Mo((CH3)3CN)2(N(CH3)2)2 adsorbed on Si-terminated tetragonal MoSi2(112) precovered with 15.7 Si per nm², 1.65 nm² cell; rev-vdW-DF2 (remark: the surface itself rearranges; the layer rearranges into a lower form than its reference; the search may have missed a lower arrangement of the layer; the layer is metastable); shortest bond from adsorbate Mo to surface Si: 2.96 Å; shortest bond from adsorbate N to surface Si: 1.76 Å; longest C-C bond length within the adsorbate: 1.54 Å; longest Mo-N bond length within the adsorbate: 2.21 Å; longest C-N bond length within the adsorbate: 1.50 Å
MoH2Cp2 adsorbed on Si-terminated Mo3Si(110); rev-vdW-DF2; shortest bond from adsorbate Mo to surface Si: 2.45 Å; shortest bond from adsorbate Mo to surface Mo: 3.11 Å; shortest bond from adsorbate C to surface Mo: 2.53 Å; shortest bond from adsorbate H to surface Mo: 2.00 Å; longest Mo-C bond length within the adsorbate: 2.42 Å; longest C-C bond length within the adsorbate: 1.46 Å